Simulation summary

crystal, case, method, remark, enthalpy at 298 K with respect to the infinitely separated reactants [kJ/mol]
reactant complex (RC) for the ligand-exchange reaction Ti(CH3)2I2 + Al(CH3)3 → Ti(CH3)3I + Al(CH3)2I in the gas phase, singlet, r2SCAN-D4//ωB97X-D3(BJ), not checked against measurements, -24.7
reactant-complex minimum on the gas-phase potential energy surface for the protolysis PtCl2(CO)2 + (CH3)2NNH2 → Pt(CH3N(CH3)NH)Cl(CO)2 + HCl, singlet, ωB97M-V//ωB97X-D3(BJ), not checked against measurements, -40.0
product complex of the gas-phase protolysis Ir(Me-amd)(CO)2 + HCOOH → Ir(HCOO)(CO)2 + HMe-amd, "singlet; HMe-amd: N,N'-dimethylacetamidine, Me-amd: N,N'-dimethylacetamidinate", PBE0-D3(BJ)//ωB97X-D3(BJ), not checked against measurements, -87.1
reactant complex of the gas-phase protolysis Sc(N(CH3)2)3 + CH3OH → Sc(N(CH3)2)2(CH3O) + HN(CH3)2, singlet, PW6B95-D3(BJ)//ωB97X-D3(BJ), not checked against measurements, -88.7
gas-phase adduct of MoI4 with SiH2Cl2 preceding the silylation step that forms Mo(SiHCl2)I3 and HI, triplet, ωB97M-V//ωB97X-D3(BJ), not checked against measurements, -10.8
product complex of the gas-phase ligand exchange Ni(dmap)2 + SiH(CH3)3 → NiH(dmap) + Si(CH3)3(OCH(CH2N(CH3)2)(CH3)), singlet; dmap: 1-dimethylamino-2-propoxide, PBE0-D3(BJ)//ωB97X-D3(BJ), not checked against measurements, -36.4
intermediate minimum on the potential energy surface for the gas-phase oxidative addition Ru(CO)3 + GeH4 → RuH(GeH3)(CO)3, "singlet, with both the old and the new bonds", r2SCAN-D4//ωB97X-D3(BJ) (ωB97X-V for some structures), not checked against measurements, -119.7
product-side complex on the gas-phase silylation pathway from Ti(CH3)Cl3 + SiH2Cl2 to Ti(SiHCl2)(CH3)Cl2 + HCl, singlet, PW6B95-D3(BJ)//ωB97X-D3(BJ), not checked against measurements, 145.8
product complex for the gas-phase ligand-exchange reaction CoCl2 + Zn(C2H5)2 → Co(C2H5)Cl + Zn(C2H5)Cl, quartet, PBE0-D3(BJ)//ωB97X-D3(BJ), not checked against measurements, -124.1
the reactant complex of the gas-phase protolysis InCl3 + (CH3)3CNH2 → In((CH3)3CNH)Cl2 + HCl, singlet, PBE0-D3(BJ)//ωB97X-D3(BJ), not checked against measurements, -142.1
entrance-channel complex of the gas-phase Ta(CH3O)5 + H → Ta(CH3O)4(HCHO) + H2 abstraction, doublet, PW6B95-D3(BJ)//ωB97X-D3(BJ), not checked against measurements, -0.8
intermediate of the gas-phase ligand exchange Rh(EtCp)(cod) + AlH3 → RhH(cod) + AlH2(EtCp), "singlet, with both the old and the new bonds; cod: 1,5-cyclooctadiene", PBE0-D3(BJ)//ωB97X-D3(BJ), not checked against measurements, -66.1
an intermediate of the gas-phase protolysis SiH(N(CH3)2)3 + HI → SiHI(N(CH3)2)2 + HN(CH3)2, "singlet, whose only reacting bonds are the old Si-N and the new H-N", ωB97M-V//ωB97X-D3(BJ), not checked against measurements, -62.6
reactant complex of the gas-phase abstraction Al(CH3CH(CH3)O)(CH3)2 + CF3 → Al(CH3CH(CH2)O)(CH3)2 + CHF3, doublet, PW6B95-D3(BJ)//ωB97X-D3(BJ), not checked against measurements, -15.3
reactant complex of the gas-phase protolysis Ta((CH3)3CN)(N(CH3)2)3 + N2H4 → Ta((CH3)3CN)(N(CH3)2)2(NH2NH) + HN(CH3)2, singlet, PBE0-D3(BJ)//ωB97X-D3(BJ), not checked against measurements, -44.0
pre-reactive complex of O with Sc(N(CH3)2)3 ahead of the gas-phase abstraction to Sc(CH3NCH2)(N(CH3)2)2 + OH, triplet, PW6B95-D3(BJ)//ωB97X-D3(BJ), not checked against measurements, -246.2
product complex formed when Hf(N(CH3)2)4 is protonolyzed by H2O2 in the gas phase to Hf(N(CH3)2)3(OOH) and HN(CH3)2, singlet, PBE0-D3(BJ)//ωB97X-D3(BJ), not checked against measurements, -142.1
entrance-channel complex of the gas-phase Mo(OH)2Cl3 + H2O → Mo(OH)3Cl2 + HCl protolysis, doublet, PW6B95-D3(BJ)//ωB97X-D3(BJ), not checked against measurements, -57.2
product complex of the gas-phase protolysis Ta((CH3)3CN)(N(CH3)2)3 + CH3OH → Ta((CH3)3CN)(N(CH3)2)2(CH3O) + HN(CH3)2, singlet, PW6B95-D3(BJ)//ωB97X-D3(BJ), not checked against measurements, -108.4
the reactant complex of the gas-phase ligand exchange Sn(CH3)3Cl + Al(CH3)3 → Sn(CH3)4 + Al(CH3)2Cl, singlet, ωB97M-V//ωB97X-D3(BJ), not checked against measurements, -49.1
entrance-channel complex of the gas-phase In(CH3)3 + F → In(CH2)(CH3)2 + HF abstraction, doublet, r2SCAN-D4//ωB97X-D3(BJ), not checked against measurements, -290.8
product complex for the gas-phase ligand-exchange reaction WHF5 + AlH3 → WH2F4 + AlH2F, singlet, PBE0-D3(BJ)//ωB97X-D3(BJ), not checked against measurements, -238.4
reactant complex of the gas-phase abstraction Rh(EtCp)(chd) + CH3 → Rh(cyclo[CH2CHCHCHCHCH])(EtCp) + CH4, "doublet; chd: 1,3-cyclohexadiene", ωB97M-V//ωB97X-D3(BJ), not checked against measurements, -2.2
reactant complex of the gas-phase abstraction Co(tmeda)Cl2 + CH3 → Co(CH3N(CH2)CH2CH2N(CH3)CH3)Cl2 + CH4, triplet; tmeda: tetramethylethylenediamine, PW6B95-D3(BJ)//ωB97X-D3(BJ), not checked against measurements; spin-contaminated, -52.1
product complex for the gas-phase ligand-exchange reaction WO2Cl2 + AlH(CH3)2 → WH(O)2Cl + Al(CH3)2Cl, singlet, PBE0-D3(BJ)//ωB97X-D3(BJ), not checked against measurements, -161.1
reactant complex of the gas-phase oxidative addition Rh(MeCp) + SiHCl3 → RhH(SiCl3)(MeCp), triplet, r2SCAN-D4//ωB97X-D3(BJ), not checked against measurements, -98.2
"product complex (PC) for TaF5 + HBr → TaBrF4 + HF (protolysis, gas phase)", singlet, ωB97M-V//ωB97X-D3(BJ), not checked against measurements, 0.4
reactant complex of the gas-phase reaction Al(CH3CH(CH3)O)(CH3)2 + SiF(OSiH3)3 → Al(CH3CH(CH3)O)(CH3)F + Si(CH3)(OSiH3)3, singlet; second reactant: a molecular model of a fluoride; surface modeled: silica, r2SCAN-D4//ωB97X-D3(BJ), not checked against measurements, -96.1
product complex of the gas-phase reaction CoCp(CO)2 + SiH(OSiH3)3 → CoH(CO)2 + Si(OSiH3)3(cyclo[CHCHCHCHCH]), singlet; second reactant: a molecular model of a hydride; surface modeled: silica, ωB97M-V//ωB97X-D3(BJ), not checked against measurements, 67.8
product complex for the gas-phase ligand-exchange reaction GeCl2(CH3)2 + Al(CH3)3 → GeCl(CH3)3 + Al(CH3)2Cl, singlet, PBE0-D3(BJ)//ωB97X-D3(BJ), not checked against measurements, -141.4
the reactant complex of the gas-phase ligand exchange VOCl3 + AlI3 → VOCl2I + AlClI2, singlet, ωB97M-V//ωB97X-D3(BJ), not checked against measurements, -52.6
reactant complex of the gas-phase reaction MoCp2 + Si(OH)(OSiH3)3 → MoH(OSi(OSiH3)3)Cp2, triplet; second reactant: a molecular model of a lone silanol; surface modeled: silica, PW6B95-D3(BJ)//ωB97X-D3(BJ), not checked against measurements, -45.4